Simulation summary

Formula & Space group & Method & Remark & Result \\
\hline
Sr$_{2}$MgAl$_{3}$ & R$\bar{3}$m, no. 166 & r2SCAN & - & absolute value of the nuclear quadrupole coupling constant of magnesium 0.867 MHz; max. NQR freq. (Mg) 0.260 MHz; EFG V$_{zz}$ (Al) 1.28 ×10²¹ V/m²; (V$_{xx}$ − V$_{yy}$)/V$_{zz}$ at the Al site 0.46; absolute value of the nuclear quadrupole coupling constant of aluminum 4.53 MHz; max. NQR freq. (Al) 1.31 MHz \\
ZrNiRuAl & F$\bar{4}$3m, no. 216 & r2SCAN & - & imaginary dielectric function ε$_{2}$ (interband only) at 0.5 eV 40; imaginary dielectric function ε$_{2}$ (interband only) at 0.75 eV 38; imaginary dielectric function ε$_{2}$ (interband only) at 1 eV 18; imaginary dielectric function ε$_{2}$ (interband only) at 1.25 eV 19; imaginary dielectric function ε$_{2}$ (interband only) at 1.5 eV 19; imaginary dielectric function ε$_{2}$ (interband only) at 2 eV 15 \\
SrBiInCl$_{6}$ & P$\bar{3}$1c, no. 163 & r²SCAN+rVV10 & - & ΔH$_{f}$ -1.70 eV/atom \\
Bi$_{11}$Co$_{2}$O$_{20}$ & P1, no. 1 & r²SCAN+U & - & effective mass of electrons at an angle of 16° to the crystallographic b axis 5.3 m0; m$_{e}$* (17° from [001]) 7.9 m0; electron mass in a direction 16° away from the perpendicular to the b–c plane 12 m0 \\
ZrRuIrZn & Pmmm, no. 47 & r2SCAN & - & density of states at the Fermi level with spin-orbit coupling 0.59 per eV per atom; cohesive energy E$_{c}$ including the spin-orbit interaction 5.43 eV/atom \\
C$_{15}$H$_{15}$NO$_{5}$ & P$\bar{1}$, no. 2 & r²SCAN+rVV10 & - & number of electrons in occupied 2p states per N atom 3.6; N 2p-band center vs. VBM (occupied states) -6.78 eV \\
C18H15AgN4O4 & P-1, no. 2 & r²SCAN+rVV10 & - & E$_{hull}$ 202 meV/atom; E$_{coh}$ 5.15 eV/atom; D$_{calc}$ 1.90 g/cc \\
PdAu$_{2}$Bi$_{2}$ & C2/m, no. 12 & r2SCAN & - & color coordinate L* 85; colour parameter a* 0.00; CIELAB b* (+ yellow, − blue) 4; C* value in CIELAB color space 4 \\
BaZrO$_{3}$ & Imma, no. 74 & r2SCAN & - & absolute value of the nuclear quadrupole coupling constant of zirconium 0.135 MHz; max. NQR freq. (Zr) 0.038 MHz \\
La4Zr3O12 & P-1 & r2SCAN & - & density of states effective mass for electrons 2.9 m0; effective DOS N$_{c}$ (T = 300 K) 1.2e+20 cm^-3; energy offset of the second conduction band from the first 0.13 eV; hole effective mass m$_{p}$* 5.5 m0; valence band DOS mass 9.1 m0; effective valence band density of states (300 K) 6.8e+20 cm^-3 \\
ordered BaMgSn$_{0.5}$Si$_{0.5}$ & P4mm, no. 99 & r2SCAN & - & opaque-surface solar absorptance α$_{sol}$ 55 %; T$_{vis}$ of a 10 nm film 22 %; hyperbolic bandwidth 0.00 eV; average interband ε₂ between 800 and 2500 nm 5.2 \\
ScPt2Ga & Cmcm & r2SCAN & - & absolute value of the nuclear quadrupole coupling constant of gallium 17.2 MHz; max. NQR freq. (Ga) 8.93 MHz \\
CdZn2Cl6 & C2/c & r²SCAN+rVV10 shifted to the HSE06 gap & - & refractive index extrapolated to infinite wavelength 1.74; optical dielectric constant 3.04; real part of the complex refractive index at 589 nm 1.77; long-wavelength refractive-index anisotropy 0.064; optical birefringence at 589 nm 0.068; ν$_{d}$ 40 \\
Li$_{3}$TlPa$_{2}$Se$_{6}$ & C2/m, no. 12 & r²SCAN+rVV10 & - & V/N 25.8 Å³/atom \\
Ca$_{3}$FeRhO$_{6}$ & R$\bar{3}$c, no. 167 & r²SCAN+U & - & average electron effective mass 20.00 m0 \\
LaMnFeO$_{5}$ & Pbam, no. 55 & r²SCAN+U & - & ΔH$_{f}$ -2.50 eV/atom \\
La6AuAs5 & C2/m & r²SCAN+rVV10 & - & volume-specific absorption cross-section σ$_{abs}$/V of a small sphere in H₂O (400–700 nm) 14 μm²/μm³; volume-specific absorption cross-section σ$_{abs}$/V of a small sphere in H₂O (700–1350 nm) 5.8 μm²/μm³ \\
GdRh$_{3}$Si$_{2}$ & P6/mmm, no. 191 & r2SCAN & metallic, and in good metals electrons carry most of the heat & bulk modulus divided by modulus of rigidity 1.74; longitudinal speed of sound 6.06 km s⁻¹; S-wave velocity V$_{S}$ 3.46 km s⁻¹; mean acoustic wave velocity 3.84 km s⁻¹; Debye temperature θ$_{D}$ 454 K; κ$_{min}$ 1.1 W m-1 K-1 \\
AgGa$_{3}$ & Pm$\bar{3}$m, no. 221 & r2SCAN & - & ΔH$_{f}$ 0.14 eV/atom \\
Ba$_{7}$Ca$_{2}$ & P$\bar{6}$2m, no. 189 & r2SCAN & - & number of electrons in occupied 5p states per Ba atom 6.0; DOS-weighted average of E − E$_{F}$ over occupied Ba 5p states -14.69 eV \\
Ba4Sr3Ag & P4/mmm & r2SCAN & - & D$_{calc}$ 3.53 g/cc \\
Ba$_{2}$NiSn$_{3}$ & Fmmm, no. 69 & r2SCAN & - & volume-specific absorption cross-section σ$_{abs}$/V of a small sphere in H₂O (400–700 nm) 17 μm²/μm³; volume-specific absorption cross-section σ$_{abs}$/V of a small sphere in H₂O (700–1350 nm) 7.1 μm²/μm³ \\
NdZn$_{2}$ & Imma, no. 74 & r2SCAN & - & G-modulus 25.6 GPa; Young's modulus of elasticity 66.9 GPa; Poisson's coefficient ν 0.31; D$_{calc}$ 7.21 g/cc; bulk modulus of elasticity 56.3 GPa; universal elastic anisotropy index 0.81 \\
BaCaCuF$_{7}$ & P2$_{1}$/c, no. 14 & r2SCAN & - & ΔH$_{f}$ -3.23 eV/atom \\